Calculations on O vacancy close to the Ge(001)/HfO$_2$ interface (0.4 Å into amorphous HfO$_2$ from interface 1, the upper Ge(001) face against HfO$_2$) with HSE06 hybrid DFT (remark: one site in one model; one charge is only metastable; this method missed its lab check) yield an ε(0/-2) − E$_{VBM}$, Ge of 0.81 eV.
Calculations on interstitial O in the GeO$_2$/Ge(001) interface region (d = 1.2 Å into Ge from interface 1, 2-fold Ge coordination for q = 0, 2-fold for q = -2) with r2SCAN meta-GGA (remark: one site in one model; one charge is only metastable; the defect moves or rebonds away from this site; not converged with the cell's size; the same calculation in HSE06 missed its lab check) yield an ε(0/-2) − E$_{VBM}$, Ge of 0.60 eV.